First-principles data

B2Hf4InSn [P-6m2, hexagonal]
functional: r²SCAN
field gradient Vzz (B): 0.20 ×10²¹ V/m²
field gradient's asymmetry (B): 0.00
quadrupole coupling size (B): 0.196 MHz
highest NQR line (B): 0.098 MHz

Ba2Ga3In6 [P-62m, hexagonal]
functional: r²SCAN
field gradient Vzz (Ba): 0.96 ×10²¹ V/m²
field gradient's asymmetry (Ba): 0.00
quadrupole coupling size (Ba): 5.48 MHz
highest NQR line (Ba): 2.74 MHz
field gradient Vzz (Ga): -0.96 ×10²¹ V/m²
field gradient's asymmetry (Ga): 0.77

Cu2LaP2 [P-3m1, trigonal]
functional: r²SCAN
field gradient Vzz (La): -2.70 ×10²¹ V/m²
field gradient's asymmetry (La): 0.00
quadrupole coupling size (La): 13.5 MHz
highest NQR line (La): 2.89 MHz
field gradient Vzz (Cu): 1.21 ×10²¹ V/m²
field gradient's asymmetry (Cu): 0.00

IrLa8Pd2 [C2/m, monoclinic]
functional: r²SCAN
field gradient Vzz (Pd): 9.05 ×10²¹ V/m²
field gradient's asymmetry (Pd): 0.42
quadrupole coupling size (Pd): 144 MHz
highest NQR line (Pd): 42.0 MHz

Bi2CuFr5 [R-3m, rhombohedral]
functional: r2SCAN+rVV10
field gradient Vzz (Cu): -6.77 ×10²¹ V/m²
field gradient's asymmetry (Cu): 0.00
quadrupole coupling size (Cu): 36.0 MHz
highest NQR line (Cu): 18.0 MHz
field gradient Vzz (Bi): 2.14 ×10²¹ V/m²
field gradient's asymmetry (Bi): 0.00

Ta2NiZn3 [P63/mmc]
functional: r²SCAN
field gradient Vzz (Ta): 4.37 ×10²¹ V/m²
field gradient's asymmetry (Ta): 0.00
quadrupole coupling size (Ta): 335 MHz
highest NQR line (Ta): 71.8 MHz
field gradient Vzz (Zn): 3.30 ×10²¹ V/m²
field gradient's asymmetry (Zn): 0.48

BiCTi2 [P63/mmc, hexagonal]
functional: r²SCAN
field gradient Vzz (Ti): 2.73 ×10²¹ V/m²
field gradient's asymmetry (Ti): 0.00
quadrupole coupling size (Ti): 16.3 MHz
highest NQR line (Ti): 3.49 MHz
field gradient Vzz (C): 0.24 ×10²¹ V/m²
field gradient's asymmetry (C): 0.00

AsBa2Ge2In2 [C2/m, monoclinic]
functional: r²SCAN
field gradient Vzz (As): 19.7 ×10²¹ V/m²
field gradient's asymmetry (As): 0.07
quadrupole coupling size (As): 148 MHz
highest NQR line (As): 74.3 MHz

C7H6CuMo2N4O7 [P-1]
functional: r2SCAN+rVV10
field gradient Vzz (Cu): -8.86 ×10²¹ V/m²
field gradient's asymmetry (Cu): 0.19
quadrupole coupling size (Cu): 47.2 MHz
highest NQR line (Cu): 23.7 MHz

Ba2O6OsRu [R-3m, rhombohedral]
functional: r²SCAN
field gradient Vzz (Ru): 6.45 ×10²¹ V/m²
field gradient's asymmetry (Ru): 0.00
quadrupole coupling size (Ru): 71.7 MHz
highest NQR line (Ru): 21.5 MHz

In4La5Ni2 [Pbam, orthorhombic]
functional: r²SCAN
field gradient Vzz (Ni): 6.86 ×10²¹ V/m²
field gradient's asymmetry (Ni): 0.90
quadrupole coupling size (Ni): 26.9 MHz
highest NQR line (Ni): 15.2 MHz

C4O2Zr9 [P-3c1, trigonal]
functional: r²SCAN
field gradient Vzz (O): -0.54 ×10²¹ V/m²
field gradient's asymmetry (O): 0.00
quadrupole coupling size (O): 0.336 MHz
highest NQR line (O): 0.101 MHz

AsCdFe2O4 [C2/c, monoclinic]
functional: r2SCAN+U
field gradient Vzz (Cd): 8.54 ×10²¹ V/m²
field gradient's asymmetry (Cd): 0.72
field gradient Vzz (As): -32.4 ×10²¹ V/m²
field gradient's asymmetry (As): 0.06
quadrupole coupling size (As): 243 MHz
highest NQR line (As): 122 MHz

C3Nb2Ti2 [C2/m, monoclinic]
functional: r²SCAN
field gradient Vzz (Ti): 2.08 ×10²¹ V/m²
field gradient's asymmetry (Ti): 0.23
quadrupole coupling size (Ti): 12.4 MHz
highest NQR line (Ti): 2.65 MHz
field gradient Vzz (Nb): -8.83 ×10²¹ V/m²
field gradient's asymmetry (Nb): 0.23

La5N2Sn2 [P4/mmm, tetragonal]
functional: r2SCAN+rVV10
field gradient Vzz (N): -0.34 ×10²¹ V/m²
field gradient's asymmetry (N): 0.00
quadrupole coupling size (N): 0.169 MHz
highest NQR line (N): 0.126 MHz

S4TaW [Amm2, orthorhombic]
functional: r2SCAN+rVV10
field gradient Vzz (Ta): -14.6 ×10²¹ V/m²
field gradient's asymmetry (Ta): 0.10
quadrupole coupling size (Ta): 1121 MHz
highest NQR line (Ta): 240 MHz
field gradient Vzz (W): -15.8 ×10²¹ V/m²
field gradient's asymmetry (W): 0.13

ordered Mg1.5Zn0.5Ga [Cmmm, orthorhombic]
functional: r²SCAN
field gradient Vzz (Zn): -0.66 ×10²¹ V/m²
field gradient's asymmetry (Zn): 0.36
quadrupole coupling size (Zn): 1.94 MHz
highest NQR line (Zn): 0.569 MHz
field gradient Vzz (Ga): -3.02 ×10²¹ V/m²
field gradient's asymmetry (Ga): 0.09

Sr2CuF6 [Cmce]
functional: r²SCAN
field gradient Vzz (Sr): 1.35 ×10²¹ V/m²
field gradient's asymmetry (Sr): 0.93
quadrupole coupling size (Sr): 9.97 MHz
highest NQR line (Sr): 1.54 MHz
field gradient Vzz (Cu): -12.4 ×10²¹ V/m²
field gradient's asymmetry (Cu): 0.03

VCuSn4 [P4/mcc]
functional: r²SCAN
field gradient Vzz (V): -4.12 ×10²¹ V/m²
field gradient's asymmetry (V): 0.00
quadrupole coupling size (V): 5.19 MHz
highest NQR line (V): 1.11 MHz
field gradient Vzz (Cu): -1.41 ×10²¹ V/m²
field gradient's asymmetry (Cu): 0.00

AlCa2Zn2 [C2/m, monoclinic]
functional: r²SCAN
field gradient Vzz (Al): 1.38 ×10²¹ V/m²
field gradient's asymmetry (Al): 0.92
quadrupole coupling size (Al): 4.88 MHz
highest NQR line (Al): 1.31 MHz

Ag2Ba4O [I4/mmm, tetragonal]
functional: r²SCAN
field gradient Vzz (Ag): 4.83 ×10²¹ V/m²
field gradient's asymmetry (Ag): 0.00
field gradient Vzz (O): 4.21 ×10²¹ V/m²
field gradient's asymmetry (O): 0.00
quadrupole coupling size (O): 2.61 MHz
highest NQR line (O): 0.782 MHz

Ag2Br3Rb [Cmcm, orthorhombic]
functional: r2SCAN+rVV10
field gradient Vzz (Rb): 2.79 ×10²¹ V/m²
field gradient's asymmetry (Rb): 0.32
quadrupole coupling size (Rb): 9.01 MHz
highest NQR line (Rb): 4.58 MHz
field gradient Vzz (Ag): -6.17 ×10²¹ V/m²
field gradient's asymmetry (Ag): 0.63

MgO20P4V4 [P1, triclinic]
functional: r2SCAN+U
field gradient Vzz (Mg): -2.53 ×10²¹ V/m²
field gradient's asymmetry (Mg): 0.58
quadrupole coupling size (Mg): 12.2 MHz
highest NQR line (Mg): 3.45 MHz

NaUPd6 [P4/mmm]
functional: r²SCAN
field gradient Vzz (Na): 0.16 ×10²¹ V/m²
field gradient's asymmetry (Na): 0.06
quadrupole coupling size (Na): 0.410 MHz
highest NQR line (Na): 0.205 MHz

Ir3Mg2NiSi4 [P-4m2, tetragonal]
functional: r²SCAN
field gradient Vzz (Mg): 0.83 ×10²¹ V/m²
field gradient's asymmetry (Mg): 0.07
quadrupole coupling size (Mg): 3.97 MHz
highest NQR line (Mg): 1.19 MHz

Au3Zr [Pmmn, orthorhombic]
functional: r²SCAN
field gradient Vzz (Zr): 1.19 ×10²¹ V/m²
field gradient's asymmetry (Zr): 0.15
quadrupole coupling size (Zr): 5.04 MHz
highest NQR line (Zr): 1.51 MHz

Ca8CuN2 [C2/m, monoclinic]
functional: r²SCAN
field gradient Vzz (Cu): -2.25 ×10²¹ V/m²
field gradient's asymmetry (Cu): 0.68
quadrupole coupling size (Cu): 12.0 MHz
highest NQR line (Cu): 6.42 MHz
field gradient Vzz (N): -0.95 ×10²¹ V/m²
field gradient's asymmetry (N): 0.32

FI2InV [P4/mmm, tetragonal]
functional: r2SCAN+U+rVV10
field gradient Vzz (F): 9.71 ×10²¹ V/m²
field gradient's asymmetry (F): 0.00

Co6PdY12 [Im-3, cubic]
functional: r²SCAN
field gradient Vzz (Pd): 0.00 ×10²¹ V/m²

CaC18 [P-62m]
functional: r2SCAN+rVV10
field gradient Vzz (Ca): -3.57 ×10²¹ V/m²
field gradient's asymmetry (Ca): 0.00
quadrupole coupling size (Ca): 3.52 MHz
highest NQR line (Ca): 0.755 MHz

Fe3O8RhZn2 [R-3m, rhombohedral]
functional: r2SCAN+U
field gradient Vzz (Zn): -0.36 ×10²¹ V/m²
field gradient's asymmetry (Zn): 0.00
quadrupole coupling size (Zn): 1.07 MHz
highest NQR line (Zn): 0.320 MHz
field gradient Vzz (Fe): -1.16 ×10²¹ V/m²
field gradient's asymmetry (Fe): 0.86

B3Ni7 [P63mc, hexagonal]
functional: r²SCAN
field gradient Vzz (B): -0.57 ×10²¹ V/m²
field gradient's asymmetry (B): 0.14
quadrupole coupling size (B): 0.560 MHz
highest NQR line (B): 0.281 MHz